- SbB3N4 (Pmm2, orthorhombic): LDA cell volume per atom 12.4 Å^3/atom
- CdGeNAs (P3m1, trigonal), at 3 GPa: SevenNet-0 (machine-learned potential) cell volume per atom 18.8 Å^3/atom